First-principles data

Formula  System  Functional  As–C interatomic distance (central atom to ligand) [angstrom]  As–O separation [angstrom]  ∠C–As–C [degrees]  Smallest C–As–O bond angle [degrees]  ∠(C–As–O)_max [degrees]
gaseous AsMe2(OSiMe3)⁺  doublet, cation of: dimethyl(trimethylsiloxy)arsine  ωB97X-D3(BJ)  1.912  1.692  111  105  110